First-principles data

When S substituting for Te (site 4 of 4) in Sn4AsTe7 (P-3m1) (1 in 21) is calculated with r2SCAN (remark: doubtful: it includes the strain energy of another functional's geometry), the energy of substitution is 0.20 eV.